Computed values

formula, case, functional, remark, result
adsorbate-free Ir (111) facet, "N atom (in C8H20N2Si; bonded to H, C and Si, and to Ir of the surface) of reacted SiH2(NHtBu)2 (split into C8H20N2Si (on Ir) and 2 × H (on Ir)), areal coverage of 0.63 per square nanometer", PBEsol ΔSCF on r2SCAN+rVV10 geometries, "its lab check passed, but had no case like this; other products may be lower", "N 1s binding energy (referenced to the Fermi level, calibrated to one measured line) 398.52 eV"
β-Si3N4 (0001) surface without adsorbates, "surface N atom (bonded to 2 Si, and to Ta of the adsorbate; 0.2 Å below the adsorbate-free surface's top heavy atom) beside intact adsorbed TaCl5, areal coverage of 0.67 per square nanometer", r2SCAN ΔSCF on r2SCAN+rVV10 geometries, "its lab check passed, but had no case like this; the surface is metastable, as it has a lower form; partly dissociated, with a bond stretched by over 18%; less sure, as electrons probably drifted into a level that the hole pulls down", "N 1s binding energy (referenced to the vacuum level of the adsorbate-free surface, calibrated to one measured line) 403.51 eV; N 1s chemical shift referenced to the substrate's own N 1s line 0.87 eV; screening component of the substrate-referenced nitrogen 1s binding-energy shift -0.55 eV"
hydroxyl-terminated hexagonal La2O3(0001) with a surface OH density of 10.0 nm⁻², "N atom (in C9H24N3Zr; bonded to 2 C and Zr; accepting an H bond from O; one of 3 alike) of the adsorbed product of the step O-H* + Zr(NEtMe)4 → O-Zr(NEtMe)3* + HNEtMe, areal coverage of 0.83 per square nanometer", HSE06 ΔSCF on r2SCAN+rVV10 geometries, "its lab check passed, but had no case like this; one of several forms of this termination; the surface is metastable, as it has a lower form; the product may have lower forms; a little less sure, as it converged slowly", "N 1s binding energy (referenced to the vacuum level of the adsorbate-free surface, calibrated to one measured line) 401.19 eV"
"bare NiSi(010), in the setting Pnma, whose b is the shortest axis", "N atom (bonded to 2 H and C, and to Si of the surface) of intact adsorbed MeNH2, coverage 0.89 per nm²", PBEsol ΔSCF on r2SCAN+rVV10 geometries, "its lab check passed, but had no case like this; the thin slab distorts; the surface is metastable, as it has a lower form", "N 1s binding energy (referenced to the Fermi level, calibrated to one measured line) 400.99 eV"
OH-terminated anatase TiO2(001) (4.7 terminal OH nm⁻²), "N atom (bonded to 3 Si, and to Ti of the surface) of intact adsorbed trisilylamine, areal coverage of 0.78 per square nanometer", HSE06 ΔSCF on r2SCAN+rVV10 geometries, "its lab check passed, but had no case like this; the real surface's full reconstruction is left out", "N 1s binding energy (referenced to the vacuum level of the adsorbate-free surface, calibrated to one measured line) 403.24 eV"
a-Al2O3 (7.2 OH/nm²), "N atom (in NH; bonded to H, and to O of the surface; accepting an H bond from O) of reacted atomic N (turned into NH (with H from the slab, on O)), areal coverage of 0.90 per square nanometer", HSE06 ΔSCF on r2SCAN+rVV10 geometries, "its lab check passed, but had no case like this; one small patch, and a learned potential made the glass; the surface is metastable, as it has a lower form; other products may be lower; less sure, as electrons probably drifted into a level that the hole pulls down; about the mean of a spin-split line", "N 1s binding energy (referenced to the vacuum level of the adsorbate-free surface, calibrated to one measured line) 405.44 eV"
"hydroxylated m-HfO2(-111) with 2.3 terminal OH, 2.3 bridging OH and 2.3 H2O per nm²", "N atom (in C4H12NSi; bonded to 2 C and Si, and to Hf of the surface) of the adsorbed product of the step O-H* + SiH2(NEt2)2 → O-SiH2(NEt2)* + HNEt2, areal coverage of 0.76 per square nanometer", r2SCAN ΔSCF on r2SCAN+rVV10 geometries, "its lab check passed, but had no case like this; the product may have lower forms", "N 1s binding energy (referenced to the vacuum level of the adsorbate-free surface, calibrated to one measured line) 403.52 eV"
a-SiO2 with F coverage of 4.1 nm⁻², "N atom (bonded to 2 C and Hf; one of 3 alike) of intact adsorbed Hf(NEtMe)4, areal coverage of 0.69 per square nanometer", PBEsol ΔSCF on r2SCAN+rVV10 geometries, "its lab check passed, but had no case like this; one small patch, and a learned potential made the glass; the surface is metastable, as it has a lower form", "N 1s binding energy (referenced to the vacuum level of the adsorbate-free surface, calibrated to one measured line) 403.51 eV"